Simulation summary

crystal, symmetry, method, calculated band gap [eV]
L10 PdAg, -, r²SCAN, 0.00
CuBe2GaTe4, No. 121, DD-r2SCANH with spin-orbit coupling, 1.46
CuMgInTe3, No. 20, HSE06, 1.51
Ca7CrSi8Te8O48, No. 5, r2SCANh, 2.35
CuAlP2S6, No. 4, HSE06, 3.29
BaBi2O4, No. 12, HSE06, 3.91
CaYO(BO3), Pnma, HSE06, 6.11
Hf4VO8, C2/m, r2SCAN+U+rVV10, 0.00